1. As (Si site) at the Si-term. NiSi2(111)/Si-term. 3C-SiC(111) coincidence interface, 1 solute per 1.13 nm², 9:13 surface unit cell match, twist angle 13.9°, SiC strain 2.9% and 2.9%: DFT (PBEsol) (remark: the same calculation in r2SCAN missed its lab check; an idealized interface, with no sites tried inside the SiC; the conductor would break within itself first) free-surface minus interface segregation energy per solute atom (Rice-Wang, negative = embrittling), with the solute on the NiSi2 fracture surface -0.51 eV
2. W_Al substitutional defect at the coincidence-site interface of Al3Sc(111) and TiN(111), the latter N-terminated, 1 solute per 0.87 nm², 1:4 surface unit cell match, twist angle 0°, TiN strain -3.4% and -3.4%: r2SCAN meta-GGA (remark: this method missed its lab check; an idealized interface, with no sites tried inside the TiN; a lower, rearranged form isn't counted; the conductor would break within itself first) free-surface minus interface segregation energy per solute atom (Rice-Wang, negative = embrittling), with the solute on the Al3Sc fracture surface 0.24 eV, change in interfacial work of separation ΔW_sep per area, solute on the Al3Sc side after fracture 0.04 J/m²
3. Bi at the Mo(110)/Ru(0001) coincidence interface, one solute atom per 1.05 nm², with Ru strained 3% and 0.9% to fit a 15:16 surface-cell match at 24.7° rotation: r2SCAN meta-GGA (remark: this method missed its lab check; an idealized interface, with no sites tried inside the Ru) solute-induced change in the work of separation per solute atom in the Rice-Wang model, solute on the Mo side after fracture (negative = embrittling) -3.33 eV, ΔW_sep per unit area, solute staying with the Mo slab on separation -0.51 J/m²
4. interfacial In in the Cu(111)/two-layer graphene coincidence supercell, a single solute atom per 0.66 nm², 12:13 in-plane cell ratio, misoriented by 16.1°, graphene strained -1.5%/-1.5%: RPBE+D4 (remark: the same calculation in r2SCAN missed its lab check; an idealized interface, with no sites tried inside the graphene; its dispersion energy is unsure; its electronic state is unsure) solute-induced change in the work of separation per solute atom in the Rice-Wang model, solute on the Cu side after fracture (negative = embrittling) -0.30 eV
5. Zr replacing Si at the coincidence-lattice interface between Si-terminated CoSi2(111) and Ta-terminated TaN(0001) in the WC structure, 1 solute per 0.86 nm², 7:12 surface unit cell match, twist angle 10.9°, TaN strain -2.2% and -2.2%: RPBE (remark: the same calculation in r2SCAN missed its lab check; an idealized interface, with no sites tried inside the TaN; the conductor would break within itself first) free-surface minus interface segregation energy per solute atom (Rice-Wang, negative = embrittling), with the solute on the TaN fracture surface 2.64 eV
6. substitutional Mn on an W site at the coincidence interface between tetragonal WSi2(110) and Si-terminated cubic 3C-SiC(111), 1 solute per 0.71 nm², 4:9 surface unit cell match, twist angle 0.2°, SiC strain -1.7% and -2.5%: RPBE (remark: the same calculation in r2SCAN missed its lab check; an idealized interface, with no sites tried inside the SiC; includes a transfer of charge that parted faces wouldn't have) free-surface minus interface segregation energy per solute atom (Rice-Wang, negative = embrittling), with the solute on the SiC fracture surface 1.31 eV
7. C replacing Si at the CoSi2(111)/Ta(110) coincidence interface (Si-terminated CoSi2, bcc Ta), one solute atom per 1.22 nm², with Ta strained 0.5% and -1.5% to fit a 5:8 surface-cell match at 24.7° rotation: RPBE (remark: the same calculation in r2SCAN missed its lab check; an idealized interface, with no sites tried inside the Ta; the conductor would break within itself first) solute-induced change in the work of separation per solute atom in the Rice-Wang model, solute on the Ta side after fracture (negative = embrittling) -1.16 eV
8. Bi at the Σ11 (332)[1-10] STGB in bcc Mo, one solute per 0.93 nm² of boundary area: DFT (PBEsol) (remark: only its sign in r2SCAN was checked against measurements) Rice-Wang strengthening energy per solute atom (positive = strengthening, negative = embrittling), solute in its most stable site on either fracture surface -3.15 eV
9. interstitial B at the coincidence interface of tetragonal MoSi2(110) with Ti(0001), one solute atom per 0.71 nm², with Ti strained 2.8% and 2.5% to fit a 4:9 surface-cell match at 0.1° rotation: r2SCAN meta-GGA (remark: this method missed its lab check; an idealized interface, with no sites tried inside the Ti; a lower, rearranged form isn't counted; the conductor would break within itself first) free-surface minus interface segregation energy per solute atom (Rice-Wang, negative = embrittling), with the solute on the MoSi2 fracture surface 0.70 eV, change in interfacial work of separation ΔW_sep per area, solute on the MoSi2 side after fracture 0.16 J/m²
10. Mn substituting for Ni at the Σ9 (221)[1-10] symmetric tilt grain boundary in CsCl-type NiAl, one solute per 0.74 nm² of boundary area: RPBE (remark: not checked against measurements; the cut leaves faces that lie above the crystal's plain ones) Rice-Wang strengthening energy per solute atom (positive = strengthening, negative = embrittling), solute in its most stable site on either fracture surface -0.18 eV
11. Nb impurity at the Σ5 (310)[001] symmetric tilt grain boundary in face-centered cubic Rh, one solute per 0.91 nm² of boundary area: DFT (PBEsol) (remark: only its sign in r2SCAN was checked against measurements) Rice-Wang strengthening energy per solute atom (positive = strengthening, negative = embrittling), solute in its most stable site on either fracture surface -0.14 eV
12. substitutional Ta on Ru sites at the RuAl(110)/TiN(111) interface (Ti-terminated TiN), 1 solute per 1.64 nm², 13:21 surface unit cell match, twist angle 11.3°, TiN strain 1.7% and -1.2%: r2SCAN meta-GGA (remark: this method missed its lab check; an idealized interface, with no sites tried inside the TiN; the conductor would break within itself first) free-surface minus interface segregation energy per solute atom (Rice-Wang, negative = embrittling), with the solute on the RuAl fracture surface -1.13 eV, change in interfacial work of separation ΔW_sep per area, solute on the RuAl side after fracture -0.11 J/m²
13. Ca at the Mo(001)/TiN(001) coincidence interface, 1 solute per 0.79 nm², 8:9 surface unit cell match, twist angle 45°, TiN strain -0.7% and -0.7%: DFT (PBEsol) (remark: the same calculation in r2SCAN missed its lab check; an idealized interface, with no sites tried inside the TiN) solute-induced change in the work of separation per solute atom in the Rice-Wang model, solute on the Mo side after fracture (negative = embrittling) -2.19 eV
14. H in an interstitial position at the (113) twin GB of C54 TiSi2, 1 solute atom per 0.72 nm², axes chosen with a < b < c: RPBE (remark: not checked against measurements; the fracture surfaces are metastable; the host has moments that may be an artifact) Rice-Wang strengthening energy per solute atom (positive = strengthening, negative = embrittling), solute in its most stable site on either fracture surface -0.99 eV
15. Al at the coherent interface of Rh(111) with Ru(0001), one solute atom per 0.75 nm², matched at 1:1 surface cells, rotated by 0°, Ru strained by -0.6% and -0.6%: DFT (PBEsol) (remark: the same calculation in r2SCAN missed its lab check; an idealized interface, with no sites tried inside the Ru; the conductor would break within itself first) solute-induced change in the work of separation per solute atom in the Rice-Wang model, solute on the Ru side after fracture (negative = embrittling) 1.20 eV
16. Ti substituting for Al at the coincidence interface of NiAl(110) with Ru(0001), one solute atom per 0.93 nm², matched at 8:15 surface cells, rotated by 30°, Ru strained by -0.2% and -2.2%: r2SCAN meta-GGA (remark: this method missed its lab check; an idealized interface, with no sites tried inside the Ru; the conductor would break within itself first) solute-induced change in the work of separation per solute atom in the Rice-Wang model, solute on the Ru side after fracture (negative = embrittling) 1.84 eV, ΔW_sep per unit area, solute staying with the Ru slab on separation 0.32 J/m²
17. W at the coincidence interface of Ir(111) with two sheets of graphene, one solute atom per 0.83 nm², matched at 13:16 surface cells, rotated by 13.9°, graphene strained by -0.5% and -0.5%: r2SCAN+rVV10 (remark: the same calculation in r2SCAN missed its lab check; an idealized interface, with no sites tried inside the graphene) W_sep(with solute) − W_sep(clean) per solute atom (Rice-Wang, solute on the graphene fracture surface) 9.40 eV, work-of-separation change per unit area (solute on the graphene free surface after fracture) 1.82 J/m²
18. Mg at the Cu(111)/N-terminated wurtzite AlN(000-1) coincidence interface, 1 solute per 0.72 nm², 13:9 surface unit cell match, twist angle 13.9°, AlN strain -2.2% and -2.2%: RPBE (remark: the same calculation in r2SCAN missed its lab check; an idealized interface, with no sites tried inside the AlN; the cell's two interfaces act on each other across the thin layer; the fracture surfaces are metastable; the conductor would break within itself first) solute-induced change in the work of separation per solute atom in the Rice-Wang model, solute on the Cu side after fracture (negative = embrittling) 0.78 eV
19. Al at the Rh(111)/α-quartz SiO2(0001) coincidence interface with O-terminated SiO2, 1 solute per 0.81 nm², 13:4 surface unit cell match, twist angle 13.9°, SiO2 strain -1.5% and -1.5%: RPBE (remark: the same calculation in r2SCAN missed its lab check; an idealized interface, with no sites tried inside the SiO2; may depend strongly on the coverage; the fracture surfaces are metastable; the bare oxygen-rich face may have a lower form) solute-induced change in the work of separation per solute atom in the Rice-Wang model, solute on the Rh side after fracture (negative = embrittling) 2.32 eV
20. C at the Σ13 symmetric tilt grain boundary of bcc W with boundary plane (431) and tilt axis [-111], one solute per 1.02 nm² of boundary area: RPBE (remark: only its sign in r2SCAN was checked against measurements) Rice-Wang strengthening energy per solute atom (positive = strengthening, negative = embrittling), solute in its most stable site on either fracture surface -0.09 eV
21. Al at the Cu(111)/W(110) coincidence interface, one solute atom per 1.11 nm², with W strained -0.3% and -2.3% to fit a 10:8 surface-cell match at 5.3° rotation: RPBE (remark: the same calculation in r2SCAN missed its lab check; an idealized interface, with no sites tried inside the W; the conductor would break within itself first) solute-induced change in the work of separation per solute atom in the Rice-Wang model, solute on the Cu side after fracture (negative = embrittling) 0.21 eV
22. Cu_Ni substitutional defect at the (111) twin boundary in MnP-type NiSi, one solute per 1.14 nm² of boundary area: r2SCAN meta-GGA (remark: not checked against measurements; the cut leaves faces that lie above the crystal's plain ones) Δ(2γ_int) per solute atom in the Rice-Wang model, solute in the as-cleaved position (negative = embrittling) -0.11 eV, ΔW_sep per unit area, no solute redistribution after cleavage -0.02 J/m², ΔE_seg,surf vs substitutional site in bulk NiSi, as-cleaved solute position, negative if bound -0.65 eV
23. Zr substituting for Rh at the Σ5 (310)[001] symmetric tilt grain boundary in CsCl-type RhAl, one solute atom per 0.84 nm²: DFT (PBEsol) (remark: not checked against measurements) Rice-Wang strengthening energy per solute atom (positive = strengthening, negative = embrittling), solute in its most stable site on either fracture surface -0.37 eV
24. Mn_Ru at the RuAl(110)//Ti(0001) CSL interface, one solute atom per 1.26 nm², with Ti strained -2.2% and -4.2% to fit a 10:18 surface-cell match at 5.3° rotation: r2SCAN meta-GGA (remark: this method missed its lab check; an idealized interface, with no sites tried inside the Ti; the conductor would break within itself first) free-surface minus interface segregation energy per solute atom (Rice-Wang, negative = embrittling), with the solute on the RuAl fracture surface -0.68 eV, change in interfacial work of separation ΔW_sep per area, solute on the RuAl side after fracture -0.09 J/m²
25. Cu on Ni sites at the coincidence-matched bcc Ta(110)/NiAl(110) interface, one solute atom per 0.70 nm², with Ta strained 0.1% and 0.1% to fit a 2:3 surface-cell match at 0° rotation: DFT (PBEsol) (remark: the same calculation in r2SCAN missed its lab check; an idealized interface, with no sites tried inside the Ta; the conductor would break within itself first) free-surface minus interface segregation energy per solute atom (Rice-Wang, negative = embrittling), with the solute on the NiAl fracture surface -0.28 eV
26. B solute at the coincidence interface between Ru(0001) and Ti(0001), one solute atom per 1.01 nm², with Ti strained 2.2% and 2.2% to fit a 16:13 surface-cell match at 13.9° rotation: r2SCAN meta-GGA (remark: this method missed its lab check; an idealized interface, with no sites tried inside the Ti; the conductor would break within itself first) solute-induced change in the work of separation per solute atom in the Rice-Wang model, solute on the Ti side after fracture (negative = embrittling) 0.18 eV, ΔW_sep per unit area, solute staying with the Ti slab on separation 0.03 J/m²
27. P in place of Mo at the MoSi2(110) (tetragonal) / TiN(111) (N-terminated) coincidence interface, 1 solute per 0.71 nm², 4:9 surface unit cell match, twist angle 0.1°, TiN strain 0.9% and 0.6%: RPBE (remark: the same calculation in r2SCAN missed its lab check; an idealized interface, with no sites tried inside the TiN; the fracture surfaces are metastable) free-surface minus interface segregation energy per solute atom (Rice-Wang, negative = embrittling), with the solute on the MoSi2 fracture surface -2.90 eV
28. Ge at the Σ3 (112)[1-10] symmetric tilt grain boundary in fcc Ir, one solute atom per 0.72 nm²: r2SCAN meta-GGA (remark: only its sign was checked against measurements) Rice-Wang strengthening energy per solute atom (positive = strengthening, negative = embrittling), solute in its most stable site on either fracture surface -2.01 eV, areal change in separation energy caused by the solute, for the most favorable site on either fracture surface -0.44 J/m²
29. Mg at the hcp Ru Σ13 (31-40)[0001] symmetric tilt boundary, one solute per 0.83 nm² of boundary area: RPBE (remark: only its sign in r2SCAN was checked against measurements; the host has moments that may be an artifact) Rice-Wang strengthening energy per solute atom (positive = strengthening, negative = embrittling), solute in its most stable site on either fracture surface -0.74 eV
30. Si_Ta substitutional defect at the (10-12) twin boundary in WC-type TaN, one solute per 0.69 nm² of boundary area: r2SCAN meta-GGA (remark: not checked against measurements) Rice-Wang strengthening energy per solute atom (positive = strengthening, negative = embrittling), solute in its most stable site on either fracture surface -2.18 eV, areal change in separation energy caused by the solute, for the most favorable site on either fracture surface -0.51 J/m², ΔE_seg,surf vs substitutional site in bulk TaN, most stable site on either fracture surface, negative if bound -4.17 eV
31. S substituting for Al at the coincidence interface of Al-terminated θ-CuAl2(001) with N-terminated WC-type TaN(0001), one solute atom per 1.08 nm², matched at 3:15 surface cells, rotated by 15°, TaN strained by 0.1% and -3.7%: DFT (PBEsol) (remark: the same calculation in r2SCAN missed its lab check; an idealized interface, with no sites tried inside the TaN; the fracture surfaces are metastable; may depend strongly on the coverage; the conductor would break within itself first) free-surface minus interface segregation energy per solute atom (Rice-Wang, negative = embrittling), with the solute on the CuAl2 fracture surface -1.49 eV
32. As substituting for Si at the coincidence interface of Si-terminated NiSi2(111) with Ta-terminated WC-type TaN(0001), one solute atom per 0.88 nm², matched at 7:12 surface cells, rotated by 10.9°, TaN strained by -1% and -1%: DFT (PBEsol) (remark: the same calculation in r2SCAN missed its lab check; an idealized interface, with no sites tried inside the TaN; the conductor would break within itself first) free-surface minus interface segregation energy per solute atom (Rice-Wang, negative = embrittling), with the solute on the NiSi2 fracture surface -0.65 eV